Simulation summary

crystal, space group, system, functional, remark, result, expt.
intermetallic Ag4Al3(11-20), R-3m, 4.3 Å thin film, PET-OMat-S (machine-learned potential), -, surface energy 0.90 J/m², -
hafnium titanium silicide (Hf2TiSi2), P4/mbm, -, r2SCAN, -, formation energy -0.84 eV per atom, -
sudovikovite (platinum diselenide), -, "Li_Pt, 1/9 substitution", r2SCAN+rVV10, -, density of states within about 0.4 eV of the Fermi level 0.287 states/eV per atom, -
platinum palladium sulfide (PtPdS4), P21/c, -, HISS, -, computed widest gap near the Fermi level 1.826 eV; computed gap between filled and empty levels 1.826 eV, -
cobalt nickel silicide (Co2NiSi3), P-3m1, -, r2SCAN+rVV10, -, density of states within about 0.2 eV of the Fermi level 0.423 states/eV per atom, -
Cd3Hg3S5Se, P1, "neutral S interstitial, 36-atom cell, from the pure elements", PBEsol, -, formation energy 1.42 eV, -
hafnium zirconium nitride (HfZr2N), Immm, "(010) surface plane, 8.8 Å thin film", r2SCAN, -, density of states within about 0.2 eV of the Fermi level 0.719 states/eV per atom, -
Nb6Ni7, R-3m, "(10-11) surface, 8.2 Å film", SevenNet-0 (machine-learned potential), -, surface energy 2.19 J/m², -
rubidium potassium iron selenide (RbKFe2Se4), C2, "P_Se (5-fold site), 1/16 substitution", r2SCAN+rVV10, -, net spin moment of the cell 1 μB; largest spin moment on one atom 3.388 μB, -
Pu2O2S, P-3m1, "N substituting for S, 1 in 6", BEEF-vdW, -, net spin moment of the cell 59 μB; largest spin moment on one atom 4.960 μB, -
cesium strontium cadmium arsenide (Cs2SrCdAs2), P-4m2, "neutral As_Cd, 48 atoms/cell", PBEsol, -, net spin moment of the cell 0.997 μB; largest spin moment on one atom 0.194 μB, -
AgLaOSe(100), P4/nmm, 4.1 Å thin film, HISS, -, computed band gap 2.31 eV, -
magnesium hafnium titanium nitride (Mg2HfTiN4), P2/m, "neutral V_Mg (site 1 of 2), 32 atoms/cell", HSE06, "doubtful: the moment doesn't fit the electron count, so bands are partly filled on this k-mesh", computed widest gap near the Fermi level 1.491 eV; computed gap between filled and empty levels 0.000 eV; net spin moment of the cell 0.750 μB; largest spin moment on one atom 0.144 μB, -
AlB2P3, P63mc, "Si_B (site 2 of 2), 1/16 substitution", r2SCAN, -, computed gap between filled and empty levels 0.000 eV, -
intermetallic MgAu2AgAl2(10-10), P-3m1, 3.9 Å thin film, PBEsol, -, computed band gap 0.00 eV, -
yttrium ruthenium phosphide (YRu4P12), Im-3, -, SevenNet-l3i5 (machine-learned potential), -, bulk modulus 165 GPa, bulk modulus = 183 GPa (filled skutterudite)
chalcopyrite magnesium silicon arsenide, -, "Mn_Mg, 1/10 substitution", WC, -, net spin moment of the cell 5 μB; largest spin moment on one atom 4.304 μB, -
LiO2Cl, P42/ncm, "2D sheet, 2-layer slab", r2SCAN+D3(BJ), -, computed smallest direct gap 3.038 eV, -
manganese hexafluorotitanate (MnTiF6), Fm-3m, "(001) surface plane, 15.8 Å thin film", r2SCAN, -, electron affinity 5.09 eV, -
MoGeSi, P4/mmm, -, r2SCAN, -, density of states within about 0.2 eV of the Fermi level 0.102 states/eV per atom, -
double perovskite ReLa2LiO6, -, "neutral V_Re, 40 atoms/cell", MS0, -, computed widest gap near the Fermi level 1.694 eV; computed gap between filled and empty levels 0.000 eV, -
scandium rhodium phosphide (ScRh6P4), P-6, "Ru_Rh (11-fold site), 1/18 substitution", r2SCAN+SOC, doubtful: it includes the strain energy of another functional's geometry, substitution energy 0.23 eV, -
ordered Ga0.7Al0.3(100), C2/m, 22.2 Å thin film, PBEsol, -, work function 4.16 eV, -
YbNi2, Fd-3m, "neutral Yb-on-Ni antisite, 24-atom cell", PBEsol, -, mean outward shift of the defect site's first shell of neighbours 0.088 Å; largest shift of a host atom 0.114 Å, -
lanthanum lutetium oxide (La3LuO6), Pm, "neutral V_La (site 2 of 3), 30 atoms/cell", optB86b-vdW, -, largest spin moment on one atom 0.510 μB, -
rubidium silver rhodium chloride (Rb2AgRhCl6), P-3m1, "(11-20) surface plane, 10.4 Å thin film", r2SCAN+D3(BJ)-ATM, -, electron affinity 4.53 eV, -
intermetallic Fe2PtPdNi2, P4/mmm, -, WC, doubtful: it includes the strain energy of another functional's geometry, formation energy -0.05 eV per atom, -
intermetallic MnFeRh4Al2, P4/mmm, "Co_Mn, 1/4 substitution", BEEF-vdW, doubtful: it includes the strain energy of another functional's geometry, substitution energy 0.93 eV, -
Nb2Mo, I4/mmm, "(100) surface, 8.0 Å film", LDA, -, density of states within about 0.2 eV of the Fermi level 1.082 states/eV per atom, -
BaPdNiZn, R3m, "(11-20) surface, 6.5 Å film", SevenNet-0 (machine-learned potential), -, surface energy 0.74 J/m², -
GdCu2In, Fm-3m, -, N12, -, net magnetic moment 1.74 μB per atom, -
zirconium ruthenium sulfide (Zr6RuS), P-1, -, r2SCAN, -, volume 21.1 Å³ per atom, -